Simulation summary

| crystal | symmetry | case | functional | remark | substitution energy E_sub [eV] |
|---|---|---|---|---|---|
| B1 ZrC | - | Ga on the Zr site, 1/16 substitution | OFR2 | doubtful: it includes the strain energy of another functional's geometry | 5.83 |
| Ga1 N1 Y3 | #166 | Al on the Ga site, 1/7 substitution | r2SCAN+rVV10 | - | 0.35 |
| Mg6 S5 Se1 | #12 | As on the Se site, 1/6 substitution | SevenNet-l3i5 (machine-learned potential) | - | 1.95 |
| Au1 Bi2 Y1 | #123 | Sn on the Bi site, 1/16 substitution | MACE-MPA-0 (machine-learned potential) | - | -0.18 |